DFT results

Tersoff (force field) gives GeSi2 (space group I4_1/amd, No. 141) (P = 0.5 GPa) a volume per atom of 20.7 Å^3/atom.
r²SCAN gives Al2In2P3As (space group R3m, No. 160) a volume per atom of 23.7 Å^3/atom.